Computed values

We ran MACE-MPA-0 (machine-learned potential) on indium oxide [P-3m1, No. 164] and found that its ΔH_f is -1.58 eV per atom. In experiments on In2O3 (Ia-3), the formation enthalpy is -221.3 kcal/mol, or -1.919 eV/atom (298 K).